[MACE-MPA-0+D3(BJ) (machine-learned potential)] SnPtS2Se2 (Pm) (remark: doubtful: it relaxed to a cell whose proportions differ from the given one's by over 8%): formation energy per atom = -0.43 eV atom⁻¹
[HSE06 hybrid DFT] MoAg2 (Immm) (remark: doubtful: it includes the strain energy of another functional's geometry): formation energy per atom = 0.73 eV atom⁻¹
[r2SCAN+rVV10] SrCaSnGeSe4 (P-1): formation energy per atom = -1.26 eV atom⁻¹
[r2SCAN meta-GGA] NbNi5Pd3 (Imm2): formation energy per atom = -0.12 eV atom⁻¹
[rev-vdW-DF2] Hf2Zr2Se7Te (Pm): formation energy per atom = -1.29 eV atom⁻¹
[PET-OMat-S (machine-learned potential)] Ce4CuIn3 (P4/mmm): formation energy per atom = -0.29 eV atom⁻¹
[PET-OMat-S (machine-learned potential)] Rh3Co5 (I-4m2): formation energy per atom = 0.06 eV atom⁻¹
[r2SCAN meta-GGA] FeCoF6 (R-3): formation energy per atom = -2.39 eV atom⁻¹
[r2SCAN meta-GGA] Y4GeBiSe2 (Imma), Imma order with 62% unlike pairs: formation energy per atom = -1.60 eV atom⁻¹
[DFT (PBEsol)] Ni8Sb2P (C2/m) (remark: doubtful: it relaxed to a cell whose proportions differ from the given one's by over 8%): formation energy per atom = -0.27 eV atom⁻¹
[DFT-LDA] CaO2 (Fm-3m) (remark: doubtful: a missing or small moment may come from starting with too little spin, or none): formation energy per atom = -1.52 eV atom⁻¹; vs experiment: CaO2 (I4/mmm): formation enthalpy = -659.4 kJ/mol (298 K)
[rVV10] HfNbSe4 (P-3m1): formation energy per atom = -1.00 eV atom⁻¹
[rVV10] Sc2MnFeIr2Al2 (P-4m2): formation energy per atom = -0.60 eV atom⁻¹
[HSE06+D3(BJ)] Ag2S3 (R-3m): formation energy per atom = 0.23 eV atom⁻¹
[HSE06 hybrid DFT] Y2ScIrIn3Sn2 (Amm2): formation energy per atom = -0.73 eV atom⁻¹
[DFT (PBEsol)] TiPtRu2Si4 (Pm): formation energy per atom = -0.66 eV atom⁻¹
[SOGGA] MnFe6Ge6 (Immm) (remark: doubtful: it includes the strain energy of another functional's geometry): formation energy per atom = -0.19 eV atom⁻¹
[rSCAN] ordered Sn0.5Ge0.25Si0.25 (I-42d) (remark: doubtful: it includes the strain energy of another functional's geometry): formation energy per atom = 0.09 eV atom⁻¹
[optB88-vdW] TiRu2Al5 (Cm) (remark: doubtful: it includes the strain energy of another functional's geometry): formation energy per atom = -0.33 eV atom⁻¹
[AM05] Li2SOH2 (P1), P1 order with 58% unlike pairs (remark: doubtful: it includes the strain energy of another functional's geometry): formation energy per atom = -1.17 eV atom⁻¹
[PET-MAD-S 1.6 (machine-learned potential)] sodium tin tribromide (NaSnBr3) (P1) (remark: doubtful: it includes the strain energy of another functional's geometry): formation energy per atom = -1.30 eV atom⁻¹
[TM] Ta3WAs4 (P-1) (remark: doubtful: it includes the strain energy of another functional's geometry): formation energy per atom = -0.44 eV atom⁻¹
[r2SCAN meta-GGA] TiRh2Al (P4/mmm): formation energy per atom = -1.00 eV atom⁻¹
[PET-OMAD-S (machine-learned potential)] AlTeS (P21/c): formation energy per atom = -0.64 eV atom⁻¹